Task: estimate the HSE06 + SOC result for holes in Sr2MgMoO6 (space group I4/m).
Answer: (PF/τ)_max (300 K) 29 ×10¹⁰ W/(m K² s), (PF/τ)_max (600 K) 56 ×10¹⁰ W/(m K² s) and (PF/τ)_max (900 K) 68 ×10¹⁰ W/(m K² s)

Q: What does HSE06 + SOC give for conduction-band electrons in LaPS (space group Pnma, No. 62)?
A: The (PF/τ)_max (300 K) is 2.4 ×10¹⁰ W/(m K² s), the (PF/τ)_max (600 K) is 8.4 ×10¹⁰ W/(m K² s) and the (PF/τ)_max (900 K) is 18 ×10¹⁰ W/(m K² s).